Simulation summary

Q: What does r2SCAN give for NaPb7S8 (P4/mmm)?
A: The ω<sub>log</sub> (r2SCAN) is 12.6 meV, the λ<sub>L</sub> (clean limit, r2SCAN) is 111 nm, the clean-limit coherence length (r2SCAN) is 145 nm, the Fermi-surface variation of the superconducting energy gap Δ calculated with r2SCAN is 59 % and the λ⟨ω²⟩ (r2SCAN) is 147 meV².

Q: What does r2SCAN give for Sc2ZrS4 (Cmmm)?
A: The ω<sub>log</sub> (r2SCAN) is 17.7 meV, the λ<sub>L</sub> (clean limit, r2SCAN) is 59 nm, the clean-limit coherence length (r2SCAN) is 174 nm, the Fermi-surface variation of the superconducting energy gap Δ calculated with r2SCAN is 84 % and the λ⟨ω²⟩ (r2SCAN) is 280 meV².

Task: estimate the r2SCAN result for YSn4As5 (I4/m).
Answer: ω<sub>log</sub> (r2SCAN) 11.6 meV, clean-limit London penetration depth 57 nm, clean-limit coherence length (r2SCAN) 331 nm, Fermi-surface variation of the superconducting energy gap Δ calculated with r2SCAN 25 % and λ⟨ω²⟩ (r2SCAN) 103 meV²

Task: estimate the r2SCAN result for Tl<sub>7</sub>Se<sub>8</sub> (Fm-3m, #225).
Answer: ω<sub>log</sub> (r2SCAN) 7.1 meV, λ<sub>L</sub> (clean limit, r2SCAN) 59 nm, clean-limit coherence length (r2SCAN) 117 nm, Fermi-surface variation of the superconducting energy gap Δ calculated with r2SCAN 28 % and λ⟨ω²⟩ (r2SCAN) 84 meV²

Q: What does r2SCAN give for Al<sub>3</sub>Li (P6<sub>3</sub>/mmc, #194)?
A: The ω<sub>log</sub> (r2SCAN) is 25.3 meV, the λ<sub>L</sub> (clean limit, r2SCAN) is 30 nm, the clean-limit coherence length (r2SCAN) is 792 nm, the Fermi-surface variation of the superconducting energy gap Δ calculated with r2SCAN is 25 % and the λ⟨ω²⟩ (r2SCAN) is 390 meV².

Q: What does r2SCAN give for ZrTiTc2 (Fm-3m)?
A: The ω<sub>log</sub> (r2SCAN) is 19.8 meV, the λ<sub>L</sub> (clean limit, r2SCAN) is 34 nm, the clean-limit coherence length (r2SCAN) is 687 nm, the λ⟨ω²⟩ (r2SCAN) is 215 meV² and the clean-limit depairing current density is 13 MA/cm².

Q: What does r2SCAN give for PdLiH (P4/mmm, #123)?
A: The ω<sub>log</sub> (r2SCAN) is 37.4 meV, the λ<sub>L</sub> (clean limit, r2SCAN) is 40 nm, the clean-limit coherence length (r2SCAN) is 1901 nm, the Fermi-surface variation of the superconducting energy gap Δ calculated with r2SCAN is 253 %, the λ⟨ω²⟩ (r2SCAN) is 1262 meV² and the thermodynamic critical magnetic field at 0 K is 3 mT.

Q: What does r2SCAN give for BiThSb (I4/mmm, #139)?
A: The ω<sub>log</sub> (r2SCAN) is 9.2 meV and the λ⟨ω²⟩ (r2SCAN) is 28 meV².

Task: estimate the r2SCAN result for Rh<sub>4</sub>RuSr<sub>2</sub>B<sub>4</sub> (Fmmm, #69).
Answer: ω<sub>log</sub> (r2SCAN) 17.8 meV, λ<sub>L</sub> (clean limit, r2SCAN) 80 nm, clean-limit coherence length (r2SCAN) 34 nm, Fermi-surface variation of the superconducting energy gap Δ calculated with r2SCAN 97 % and λ⟨ω²⟩ (r2SCAN) 803 meV²

Q: What does r2SCAN give for Th2In (I4/mcm)?
A: The ω<sub>log</sub> (r2SCAN) is 7.7 meV, the λ<sub>L</sub> (clean limit, r2SCAN) is 68 nm, the clean-limit coherence length (r2SCAN) is 1946 nm and the electron–phonon coupling constant times mean square phonon energy is 34 meV².

Q: What does r2SCAN give for Nb<sub>2</sub>TiCN<sub>2</sub> (P-3m1, #164)?
A: The ω<sub>log</sub> (r2SCAN) is 19.7 meV, the λ<sub>L</sub> (clean limit, r2SCAN) is 43 nm, the clean-limit coherence length (r2SCAN) is 12 nm, the Fermi-surface variation of the superconducting energy gap Δ calculated with r2SCAN is 28 % and the λ⟨ω²⟩ (r2SCAN) is 1324 meV².

Task: estimate the r2SCAN result for ScBeSi2 (I4/mmm).
Answer: ω<sub>log</sub> (r2SCAN) 21.1 meV, λ<sub>L</sub> (clean limit, r2SCAN) 50 nm, clean-limit coherence length (r2SCAN) 489 nm, Fermi-surface variation of the superconducting energy gap Δ calculated with r2SCAN 53 % and λ⟨ω²⟩ (r2SCAN) 391 meV²

Q: What does r2SCAN give for Tc<sub>4</sub>ZrSc (F-43m, #216)?
A: The ω<sub>log</sub> (r2SCAN) is 12.7 meV, the λ<sub>L</sub> (clean limit, r2SCAN) is 60 nm, the clean-limit coherence length (r2SCAN) is 8 nm, the Fermi-surface variation of the superconducting energy gap Δ calculated with r2SCAN is 27 %, the λ⟨ω²⟩ (r2SCAN) is 441 meV² and the clean-limit depairing current density is 341 MA/cm².

Q: What does r2SCAN give for Rh<sub>2</sub>YLu (Fm-3m, #225)?
A: The ω<sub>log</sub> (r2SCAN) is 10.6 meV and the λ⟨ω²⟩ (r2SCAN) is 16 meV².

Task: estimate the r2SCAN result for PbAgCs<sub>2</sub>Br<sub>2</sub>Cl<sub>4</sub> (I4/mmm, #139).
Answer: ω<sub>log</sub> (r2SCAN) 9.6 meV, λ<sub>L</sub> (clean limit, r2SCAN) 106 nm, clean-limit coherence length (r2SCAN) 2814 nm and λ⟨ω²⟩ (r2SCAN) 75 meV²

Q: What does r2SCAN give for PaPt5Si (P4/mmm)?
A: The ω<sub>log</sub> (r2SCAN) is 9.0 meV, the λ<sub>L</sub> (clean limit, r2SCAN) is 82 nm, the clean-limit coherence length (r2SCAN) is 548 nm and the λ⟨ω²⟩ (r2SCAN) is 107 meV².

Task: estimate the r2SCAN result for Pd<sub>2</sub>YSi<sub>2</sub> (I4/mmm, #139).
Answer: ω<sub>log</sub> (r2SCAN) 16.9 meV, clean-limit London penetration depth 42 nm, clean-limit coherence length (r2SCAN) 3467 nm and λ⟨ω²⟩ (r2SCAN) 205 meV²

Task: estimate the r2SCAN result for AlGaCu (P4mm, #99).
Answer: ω<sub>log</sub> (r2SCAN) 16.4 meV and λ⟨ω²⟩ (r2SCAN) 139 meV²

Q: What does r2SCAN give for Os<sub>2</sub>TcZr<sub>3</sub> (P-3m1, #164)?
A: The ω<sub>log</sub> (r2SCAN) is 18.5 meV and the electron–phonon coupling constant times mean square phonon energy is 51 meV².

Q: What does r2SCAN give for BaHg (Pm-3m)?
A: The ω<sub>log</sub> (r2SCAN) is 6.0 meV, the λ<sub>L</sub> (clean limit, r2SCAN) is 48 nm, the clean-limit coherence length (r2SCAN) is 1775 nm, the λ⟨ω²⟩ (r2SCAN) is 23 meV² and the thermodynamic critical magnetic field at 0 K is 3 mT.

Q: What does r2SCAN give for PbSc<sub>3</sub>C (Pm-3m, #221)?
A: The ω<sub>log</sub> (r2SCAN) is 27.7 meV and the electron–phonon coupling constant times mean square phonon energy is 211 meV².

Q: What does r2SCAN give for B2 RuTi?
A: The ω<sub>log</sub> (r2SCAN) is 26.6 meV and the electron–phonon coupling constant times mean square phonon energy is 105 meV².

Task: estimate the r2SCAN result for CaCuSi (P-6m2).
Answer: ω<sub>log</sub> (r2SCAN) 18.8 meV, λ<sub>L</sub> (clean limit, r2SCAN) 43 nm, clean-limit coherence length (r2SCAN) 6187 nm and λ⟨ω²⟩ (r2SCAN) 192 meV²

Q: What does r2SCAN give for MgLi<sub>2</sub>B<sub>2</sub> (P-6m2, #187)?
A: The ω<sub>log</sub> (r2SCAN) is 45.3 meV, the λ<sub>L</sub> (clean limit, r2SCAN) is 46 nm, the clean-limit coherence length (r2SCAN) is 454 nm, the Fermi-surface variation of the superconducting energy gap Δ calculated with r2SCAN is 256 % and the λ⟨ω²⟩ (r2SCAN) is 1712 meV².

Q: What does r2SCAN give for PdRu<sub>2</sub>Hf<sub>3</sub> (P-3m1, #164)?
A: The ω<sub>log</sub> (r2SCAN) is 10.8 meV, the λ<sub>L</sub> (clean limit, r2SCAN) is 58 nm, the clean-limit coherence length (r2SCAN) is 459 nm, the Fermi-surface variation of the superconducting energy gap Δ calculated with r2SCAN is 82 % and the λ⟨ω²⟩ (r2SCAN) is 85 meV².

Task: estimate the r2SCAN result for PtCuBe2 (Fm-3m).
Answer: ω<sub>log</sub> (r2SCAN) 16.6 meV, λ<sub>L</sub> (clean limit, r2SCAN) 27 nm, clean-limit coherence length (r2SCAN) 735 nm, Fermi-surface variation of the superconducting energy gap Δ calculated with r2SCAN 29 % and λ⟨ω²⟩ (r2SCAN) 430 meV²

Task: estimate the r2SCAN result for YScS2 (P63/mmc).
Answer: ω<sub>log</sub> (r2SCAN) 18.4 meV, λ<sub>L</sub> (clean limit, r2SCAN) 78 nm, clean-limit coherence length (r2SCAN) 271 nm, Fermi-surface variation of the superconducting energy gap Δ calculated with r2SCAN 64 % and λ⟨ω²⟩ (r2SCAN) 243 meV²

Q: What does r2SCAN give for NbTi<sub>2</sub>N<sub>3</sub> (P6<sub>3</sub>/mmc, #194)?
A: The ω<sub>log</sub> (r2SCAN) is 33.5 meV, the λ<sub>L</sub> (clean limit, r2SCAN) is 79 nm, the clean-limit coherence length (r2SCAN) is 71 nm, the Fermi-surface variation of the superconducting energy gap Δ calculated with r2SCAN is 66 % and the λ⟨ω²⟩ (r2SCAN) is 946 meV².